DFT results

## w-AlN, gallium on the aluminum site adjacent to carbon on the nitrogen site, charge +1, spin 1, about C1 symmetry, nucleus: N with 4 Al at 1.86 to 1.91 Å, 3.07 Å from the atom with the most spin
HSE06 results
smallest-magnitude principal value of the ¹⁴N hyperfine tensor: 0.51 MHz
nitrogen-14 hyperfine interaction tensor eigenvalue with the middle absolute value: 0.57 MHz
largest-magnitude principal component of the nitrogen-14 hyperfine interaction: 6.16 MHz
core-polarization contribution to the ¹⁴N isotropic hyperfine coupling constant: -1.75 MHz

## clean anatase TiO2(101) surface, intact adsorbed InMe3, coverage 0.86 per nm²
r2SCAN on r2SCAN+rVV10 geometries results
E_vac(with adsorbate) − E_vac(without adsorbate): -0.07 eV

## aqueous [Ge(C7H4O3)(OH)3]⁻ ion, trigonal bipyramidal, singlet, ligand bound by 1 carboxyl O and 1 phenolic O; ligand, in any protonation state: salicylate
B3LYP-D4/C-PCM with no outer waters results
bond length r(O-H) at the H bearing the most positive charge: 0.970 Å
vibrational zero-point energy: 364.5 kJ mol⁻¹
co-ordination number of the germanium centre: 5

## decomposition CH3OH* → CH3* + OH* at 1.7 (Cp) nm⁻² precoverage on Rh(211), 1.78 nm² cell
rev-vdW-DF2 results
remark: the layer rearranges into a higher form than its reference, and a lower one may exist; the search may have missed a lower arrangement of the layer
dTS(C-O), breaking bond: 2.05 Å
ν_imag of the transition state (magnitude, slab frozen): 559 cm^-1
transition-state net Bader charge of the adsorbate: -0.21 e
ΔZPE‡ (forward): -0.14 eV

## Zn-on-Hf substitutional defect near the amorphous HfO2/amorphous InGa3Zn2O8 heterointerface, 2.5 Å into the amorphous HfO2 from interface 2, at a site bonded to 6 O, Fermi level at the VBM of amorphous InGa3Zn2O8, against hcp Zn and hcp Hf
r²SCAN results
remark: one site in one model; includes a wider rearrangement of the stack; not converged with the cell's size; not checked against measurements
ΔEf, charge state 0: 8.32 eV

## (2×1)-reconstructed Si(100) surface with one Si–OH and one Si–H per dimer, all Si–OH on the same side of the row, surface Si atom (bonded to 2 Si, and to N and Co of the adsorbate; 1.5 Å below the adsorbate-free surface's top heavy atom) beside reacted Co(CO)3(NO) (turned into C3HCoNO4 (with H from the slab, on Si)), coverage 0.85 per nm²
r2SCAN on r2SCAN+rVV10 geometries results
remark: the surface is metastable, as it has a lower form; other products may be lower
Q_Bader of Si (ground state): 0.70 e
Bader charge of Si with the core hole (hole charge included): -0.15 e

## regular Si atom (as a self-trapping site) near the interface of SiO2 on Si(001) (model 4), 2.9 Å into the amorphous SiO2 from interface 1, at a site bonded to 4 O, Fermi level at the VBM of Si
HSE06 results
remark: one site in one model; not checked against measurements
formation energy from the neutral site as built, charge 0: 0.00 eV

## the gas-phase oxidative addition Ir(EtCp)(CO) + Si2H6 → Ir(EtCp)(SiH3)2(CO)
ωB97M-V//ωB97X-D3(BJ) results
remark: this method missed its lab check on transition metals' reaction enthalpies; strong spin-orbit coupling is left out
H(products) − H(reactants) at 298 K: -354.8 kJ mol⁻¹
ΔG of reaction at 100 °C and 1 bar: -281.4 kJ mol⁻¹
ΔG of reaction at 200 °C and 1 bar: -261.6 kJ mol⁻¹
ΔG of reaction at 300 °C and 1 bar: -241.9 kJ mol⁻¹
ΔG of reaction at 400 °C and 1 bar: -222.3 kJ mol⁻¹